First-principles data

Task: estimate the DFT-r2SCAN result for the GdTi₄C₂O₄(11-2) surface (P2/m).
Answer: electron work function 2.42 eV

Q: What does DFT-r2SCAN give for the (110) surface of Zr3As (P42/n)?
A: The electron work function is 3.15 eV.

Q: What does DFT-r2SCAN give for the Pd₃Ge(110) surface (Pnma)?
A: The electron work function is 4.92 eV.

Task: estimate the DFT-r2SCAN result for the Co₂B(312) surface (I4/mcm).
Answer: electron work function 4.76 eV

Q: What does DFT-r2SCAN give for the BaHg(221) surface (Pm-3m)?
A: The electron work function is 2.42 eV.

Q: What does DFT-r2SCAN give for the TbY₃Au₂As₄(11-20) surface (P6₃/mmc)?
A: The electron work function is 3.87 eV.

Task: estimate the DFT-r2SCAN result for the (0001) surface of CsB3C2N2 (P-6).
Answer: electron work function 1.84 eV

Q: What does DFT-r2SCAN give for the HfTi₂N₃(010) surface (Cmcm)?
A: The electron work function is 2.36 eV.

Task: estimate the r2SCAN+rVV10 result for the (011) surface of CeNi3 (Pmma) (no spin).
Answer: electron work function 3.32 eV

Q: What does DFT-r2SCAN give for the (114) surface of Y3Ge8 (Immm)?
A: The electron work function is 3.97 eV.

Q: What does DFT-r2SCAN give for the (110) surface of Sc2RuPt (Fm-3m)?
A: The electron work function is 4.10 eV.

Task: estimate the DFT-PBEsol result for the Co₂BeAl(311) surface (Fm-3m) (spin-paired calculation).
Answer: electron work function 4.38 eV

Q: What does DFT-PBEsol give for the (311) surface of HfRe (Fd-3m)?
A: The electron work function is 3.82 eV.

Q: What does DFT-r2SCAN give for the Hf₂V₂Si₃(20-1) surface (P2₁/c)?
A: The electron work function is 4.22 eV.

Task: estimate the DFT-r2SCAN result for the Nd₂Ni₂In(201) surface (P4/mbm) (spin-paired calculation).
Answer: electron work function 3.24 eV

Q: What does r2SCAN+rVV10 give for the BaLa₂Sn₂Se(001) surface (Pmmn)?
A: The electron work function is 1.99 eV.